Simulation summary

Task: estimate the PBE0-D3(BJ)//ωB97X-D3(BJ) result for the reactant complex of the gas-phase abstraction Ni(dmap)2 + OH → Ni(CH3N(CH3)CH2CH(CH2)O)(dmap) + H2O (doublet; dmap: 1-dimethylamino-2-propoxide) (remark: not checked against measurements).
Answer: enthalpy at 298 K relative to the separated reactants -140.5 kJ/mol

Q: What does r²SCAN+rVV10//rev-vdW-DF2 give for the reaction HiPr-amd* → iPr-amd* + H* on Al/Ni-terminated NiAl(110) (HiPr-amd: N,N'-diisopropylacetamidine, iPr-amd: N,N'-diisopropylacetamidinate) (remark: not checked against measurements)?
A: The reaction energy (each species adsorbed separately) is -0.35 eV.

Task: estimate the r²SCAN+rVV10 result for Ti4 cluster on Ru(0001) (lowest heaped or upright form).
Answer: shortest Ti-Ti distance within the cluster 2.74 Å, shortest distance to a surface Ru atom 2.40 Å, net Bader charge on the cluster 2.80 e, net Hirshfeld spin moment on the cluster 4.9 μB and adhesion energy against the free cluster frozen in this shape (positive if bound) 13.64 eV

Task: estimate the harmonic transition-state theory on rev-vdW-DF2 result for the reaction NiF* → Ni* + F* on Ni-terminated δ-Ni2Si(100) (axes b < a < c) (remark: this method missed its lab check on barriers; the saddle is mainly another motion than the bond's breaking).
Answer: log10 of the forward rate constant in s⁻¹ (200 °C) 11.1, log10 of the forward rate constant in s⁻¹ (300 °C) 11.4, log10 of the forward rate constant in s⁻¹ (400 °C) 11.6 and log10 of the backward rate constant in s⁻¹ (300 °C, per site at unit coverages) 6.2

Q: What does r²SCAN with semicore states give for the 24 Zn atoms in amorphous InGaZnO₄ cooled from the melt at 3 K/ps (defect-free, quenched sample 5) (remark: such values missed their lab check; a learned potential made the glass)?
A: The mean size of the quadrupole coupling C_Q of ⁶⁷Zn (over all) is 22.6 MHz, the mean size of the quadrupole coupling C_Q of ⁶⁷Zn (over the 15 bonded to 4 O) is 23.8 MHz and the mean size of the quadrupole coupling C_Q of ⁶⁷Zn (over the 9 bonded to 5 O) is 20.5 MHz.

Task: estimate the harmonic transition-state theory on optB88-vdW//rev-vdW-DF2 result for the reaction Al(CH3CH(CH2)CH3)2* + TiI4* → Al(CH3CH(CH2)CH3)2I* + TiI3* on Al-terminated γ-TiAl(110) (remark: the same calculation in rev-vdW-DF2 missed its lab check on barriers; the program warned about an electronic state; close to its periodic image, so may depend on the cell's size; no saddle was found on the path).
Answer: log10 of the backward rate constant in s⁻¹ (300 °C, per site at unit coverages) 2.6

Task: estimate the rev-vdW-DF2//r²SCAN+rVV10 result for the reaction MoF6 → MoF4* + F* + F* on clean molybdenum (110) surface (1.12 nm² cell) (remark: not checked against measurements).
Answer: reaction energy (from the separated reactants to the adsorbed products, with the surface annealed) -5.26 eV

Task: estimate the B3LYP-D4/C-PCM result for the second transition state in the aqueous cleavage of the Si-N bond of Si(NHSiH3)(NH2)2-NH2 (a cluster model of silicon nitride) by acid hydrolysis with H3O⁺ (3 further explicit waters, etchant at 1 mol/L, associative path; at this point: H transfer).
Answer: Si-N distance (bond to the leaving group) 2.017 Å and magnitude of the imaginary frequency 562 cm-1

Q: What does r²SCAN-D4//ωB97X-D3(BJ) give for dissociative ionization of gaseous MoO₂ClI into MoO₂I + Cl⁺ + 2 e⁻ by electron impact (remark: not checked against measurements)?
A: The thermochemical threshold energy at 0 K is 17.41 eV.

Task: estimate the r²SCAN+rVV10 result for tetrakis(dimethylamido)molybdenum adsorbed on a full inhibitor layer of bis(dimethylamino)dimethylsilane (bound by SiMe2(NMe2)2 → SiC4H12N* + C2H6N*; 1.1 per nm²), less one molecule per cell, on bare TiN(100) slab (1.78 nm² cell) (remark: not checked against measurements).
Answer: molecular adsorption energy (negative if bound) -3.21 eV

Q: What does rev-vdW-DF2 give for the step in which adsorbed Al(CH₃)₂Cl and adsorbed CuI react to give adsorbed Al(CH₃)₂ClI and adsorbed Cu on Al-terminated θ-CuAl₂(001) (remark: this method puts whole depositions too far uphill; the surface itself rearranges)?
A: The reaction energy (each species adsorbed separately) is 0.35 eV.

Task: estimate the HSE06 ΔSCF on r²SCAN+rVV10 geometries result for a Hf atom (in C8H13HfO; bonded to O and 6 C, and to 2 O of the surface) of the adsorbed product of the step O-H* + Hf(MeCp)2Me(OMe) → O-Hf(MeCp)Me(OMe)* + MeCpH on hydroxylated monoclinic HfO2(-111), with 2.3 terminal OH and 2.3 bridging OH per nm² (coverage 0.76 per nm²) (remark: its lab check passed, but had no case like this; the product may have lower forms; less sure for a transition metal in a compound).
Answer: core-level Hf 4f7/2 binding-energy shift (relative to the substrate's own line) -0.36 eV

Task: estimate the HSE06 result for a Co atom occupying a Ga lattice site in zinc-blende GaP in F-43m, #216 (in its lowest form at each charge) (remark: not checked against measurements).
Answer: relaxation volume (charge 0) -3.0 Å³, slope of the formation energy with tensile biaxial strain in the (001) plane (charge 0) 19 meV/%, slope of the formation energy with tensile strain under uniaxial stress along [110] (charge 0, minimum over orientations) -13 meV/% and slope of the formation energy with tensile strain under uniaxial stress along [110] (charge 0, maximum over orientations) 31 meV/%

Q: What does HSE06 give for the nitrogen-on-oxygen substitutional defect in amorphous indium-gallium-zinc oxide (In:Ga:Zn molar ratio of 3:1:2) (at an O site originally bonded to Ga at 1.80 Å, In at 2.07 Å, In at 2.24 Å) (remark: a learned potential made the glass; not checked against measurements, and a related check on crystals missed; a single hole may be bound too weakly; one site in one model)?
A: The transition level below conduction band (+1/0) is 0.11 eV, the transition level below conduction band (0/-1) is 0.50 eV, the transition level above valence band (+1/0) is 2.11 eV and the transition level above valence band (0/-1) is 1.71 eV.

Q: What does r²SCAN+rVV10 give for rock salt Al0.75Sc0.25N with Si on 18.8% of the cation sites and compensating vacancies on 6.25% of the cation sites (stress-free, one quasi-random Al24Sc12Si9N48 cell) (remark: this method missed its lab check)?
A: The energy relative to the wurtzite phase is 210.1 meV per formula unit.

Q: What does DD-PBE0 on HSE06 geometries give for B on Si's site next to interstitial Si in diamond cubic Si in Fd-3m (charge 0, spin 1/2, about Cs symmetry) (remark: this charge is never the stable one)?
A: The net spin on all the B atoms is 0.32 electrons and the net spin on all the Si atoms is 0.68 electrons.

Task: estimate the B3LYP-D4/C-PCM result for the third transition state in the aqueous cleavage of the Ge-Ge bond of GeHF2-GeH3 (a cluster model of germanium) by F⁻ (3 further explicit waters, etchant at 1 mol/L, associative path; at this point: Ge-Ge breaks).
Answer: Ge-Ge distance (bond to the leaving group) 3.364 Å and magnitude of the imaginary frequency 98 cm-1

Task: estimate the r²SCAN ΔSCF on r²SCAN+rVV10 geometries result for an O atom (bonded to H and C) of intact adsorbed HCOOH on adsorbate-free Ir(111) (coverage 0.98 per nm²) (remark: not checked against measurements).
Answer: core-level O 1s binding-energy shift (relative to O bonded to H and C in gaseous HCOOH, after adding the adsorbate-free surface's work function) -1.96 eV, initial-state part of the O 1s shift (relative to O bonded to H and C in gaseous HCOOH, after adding the adsorbate-free surface's work function) 1.31 eV and final-state (screening) part of the O 1s shift (relative to O bonded to H and C in gaseous HCOOH, after adding the adsorbate-free surface's work function) -3.27 eV

Q: What does r²SCAN give for a Zn atom (bonded to 3 O; to 4 O without the defect; 1.85 Å from the defect) at an O vacancy (charge 0; the missing O was bonded to 2 In and 2 Zn; nearest metals Zn at 1.6 Å, Zn at 1.9 Å, In at 2.1 Å, In at 2.5 Å and Ga at 3.4 Å) in In-Ga-Zn oxide (amorphous, 2:1:1 metal atomic ratio) (remark: such values missed their lab check; a learned potential made the glass)?
A: The quadrupole coupling C_Q of ⁶⁷Zn is 10.5 MHz and the field-gradient asymmetry η is 0.68.

Q: What does r²SCAN give for a Zr atom occupying a Si lattice site in beta-Si₃N₄ in P6₃/m, #176 (charge 0)?
A: The Bader charge of N (mean over 4 atoms 2.0 Å from the defect's centre) is -2.13 e, the Bader charge of N (one atom 2.8 Å from the defect's centre) is -2.31 e, the Bader charge of Si (mean over 3 atoms 3.0 Å from the defect's centre) is 3.09 e, the Bader charge of Si (mean over 2 atoms 3.1 Å from the defect's centre) is 3.08 e, the Bader charge of N (one atom 3.2 Å from the defect's centre) is -2.31 e and the Bader charge of Si (mean over 3 atoms 3.2 Å from the defect's centre) is 3.09 e.

Task: estimate the binary-encounter-Bethe (BEB) theory on Hartree-Fock orbitals with an ωB97M-V threshold result for gaseous Rh(NH2)(OAc)2 (name: bis(acetato)(amido)rhodium) (remark: not checked against measurements; its ionization threshold is unsure; Hartree-Fock's electronic state may differ from DFT's).
Answer: total electron-impact ionization cross section at 70 eV 20.3 Å², total electron-impact ionization cross section at 100 eV 20.6 Å², total electron-impact ionization cross section at 200 eV 17.5 Å², total electron-impact ionization cross section at 500 eV 10.9 Å² and total electron-impact ionization cross section at 1000 eV 6.73 Å²

Q: What does r²SCAN give for an H atom (of a hydroxyl; nearest O at 0.980 and 2.02 Å; its O has In at 2.22 Å (which has 4 O), In at 2.28 Å (5 O), In at 2.47 Å (6 O)) at an O vacancy holding two H (charge +2; as one H on metal and a hydroxyl; the missing O was bonded to 4 In; nearest metals In at 2.0 Å, In at 2.1 Å, In at 2.7 Å, In at 2.8 Å and In at 3.8 Å) in In₂O₃ in the amorphous state (remark: such values missed their lab check, which had only other elements; a learned potential made the glass)?
A: The quadrupole coupling C_Q of ²H is 0.257 MHz and the field-gradient asymmetry η is 0.06.

Q: What does HSE06 give for an O atom (bonded to 2 Si at 1.60 to 1.62 Å with an angle of 166°; 0.9 Å into the amorphous SiO2 from the interface at the Si face (0001) of 4H-SiC) in a stack of SiO₂ on polar 4H-SiC surfaces (remark: one small model of the interface)?
A: The intrinsic-atomic-orbital (IAO) charge of O (ground state) is -0.91 e.

Task: estimate the PBEsol (partly with r²SCAN force constants) + T-matrix and Boltzmann transport result for Cl on N's site in wurtzite GaN in P63mc (charge +2, no free-carrier scattering, 1e20 defects/cm³, 300 K, relaxation-time approximation) (remark: the same calculation in r2SCAN missed its lab check on dopants that give free carriers; the defect's scattering is probably a little low).
Answer: phonon frequency (below which 50% of the heat is carried) 2.0 THz and phonon mean free path (below which 50% of the heat is carried) 980 nm